strontium holmium rhodium oxide Sr3HoRhO6 (R-3c) by r²SCAN => field gradient Vzz (O) 8.00 ×10²¹ V/m², field gradient's asymmetry (O) 0.16, quadrupole coupling size (O) 4.95 MHz, highest NQR line (O) 1.48 MHz
CaY3Pt2 intermetallic (Pmc2_1) by r²SCAN => field gradient Vzz (Ca) 0.37 ×10²¹ V/m², field gradient's asymmetry (Ca) 0.24, quadrupole coupling size (Ca) 0.364 MHz, highest NQR line (Ca) 0.078 MHz
Sr2PdAg3In4 intermetallic (P-4m2) by r²SCAN => field gradient Vzz (Sr) 0.39 ×10²¹ V/m², field gradient's asymmetry (Sr) 0.19, quadrupole coupling size (Sr) 2.90 MHz, highest NQR line (Sr) 0.482 MHz, field gradient Vzz (Pd) 3.51 ×10²¹ V/m², field gradient's asymmetry (Pd) 0.00
Ca2Pd3Ga5 intermetallic (Ibam) by r²SCAN => field gradient Vzz (Ca) 1.25 ×10²¹ V/m², field gradient's asymmetry (Ca) 0.07, quadrupole coupling size (Ca) 1.23 MHz, highest NQR line (Ca) 0.264 MHz
IrCuGa2 intermetallic (Cmme) by r²SCAN => field gradient Vzz (Cu) 2.13 ×10²¹ V/m², field gradient's asymmetry (Cu) 0.96, quadrupole coupling size (Cu) 11.3 MHz, highest NQR line (Cu) 6.47 MHz
hafnium vanadium iron boride Hf2VFe5B2 (P4/mbm) by r²SCAN => field gradient Vzz (Hf) 15.1 ×10²¹ V/m², field gradient's asymmetry (Hf) 0.76, quadrupole coupling size (Hf) 1232 MHz, highest NQR line (Hf) 248 MHz, field gradient Vzz (V) -0.57 ×10²¹ V/m², field gradient's asymmetry (V) 0.00
rubidium praseodymium chromium oxide RbPrCr2O8 (P-3m1) by r²SCAN => field gradient Vzz (Rb) -2.96 ×10²¹ V/m², field gradient's asymmetry (Rb) 0.00, quadrupole coupling size (Rb) 9.56 MHz, highest NQR line (Rb) 4.78 MHz, field gradient Vzz (Cr) -0.76 ×10²¹ V/m², field gradient's asymmetry (Cr) 0.00
potassium barium mercury selenide K2BaHg2Se4 (C2/m) by r2SCAN+rVV10 => field gradient Vzz (K) 0.73 ×10²¹ V/m², field gradient's asymmetry (K) 0.38, quadrupole coupling size (K) 1.07 MHz, highest NQR line (K) 0.548 MHz, field gradient Vzz (Ba) 8.92 ×10²¹ V/m², field gradient's asymmetry (Ba) 0.22
AgCuPO4 (Pbca) by r2SCAN+U => field gradient Vzz (P) -2.09 ×10²¹ V/m², field gradient's asymmetry (P) 0.33
manganese palladium arsenide Mn2Pd8As (P4/mmm) by r²SCAN => field gradient Vzz (Mn) -0.18 ×10²¹ V/m², field gradient's asymmetry (Mn) 0.00, quadrupole coupling size (Mn) 1.41 MHz, highest NQR line (Mn) 0.423 MHz, field gradient Vzz (As) 2.20 ×10²¹ V/m², field gradient's asymmetry (As) 0.00
C10H8ClCuN2S (P-1) by r2SCAN+rVV10 => field gradient Vzz (Cu) 3.75 ×10²¹ V/m², field gradient's asymmetry (Cu) 0.64, quadrupole coupling size (Cu) 19.9 MHz, highest NQR line (Cu) 10.6 MHz, field gradient Vzz (S) 19.8 ×10²¹ V/m², field gradient's asymmetry (S) 0.45
SmBi2O4Br (P4/mmm) by r²SCAN => field gradient Vzz (Bi) -21.1 ×10²¹ V/m², field gradient's asymmetry (Bi) 0.00, quadrupole coupling size (Bi) 215 MHz, highest NQR line (Bi) 35.9 MHz, field gradient Vzz (O) 7.13 ×10²¹ V/m², field gradient's asymmetry (O) 0.88